Computed values

[r2SCAN+rVV10] strontium calcium lead selenide Sr2CaPbSe4 (space group P4/mmm): formation energy per atom = -1.9 eV atom⁻¹
[DFT (r2SCAN)] MgSnF6 (space group R-3): formation energy per atom = -3.2 eV atom⁻¹